Computed values

HSE06 hybrid DFT predicts that Mn(Al) in 2H-AlN (charge +1, spin 3/2, about Cs symmetry, nucleus: N with 1 Mn at 1.87 Å and 3 Al at 1.93 to 1.95 Å, 1.87 Å from the atom with the most spin, mean of 2 alike) has a ¹⁴N principal hyperfine coupling constant (smallest in magnitude) of -0.10 MHz, a ¹⁴N HFC principal value A_ii (second largest in magnitude) of -1.51 MHz, a principal ¹⁴N hyperfine coupling constant of largest magnitude of -8.51 MHz and a core spin-polarisation contribution to the ¹⁴N Fermi contact term of 1.64 MHz.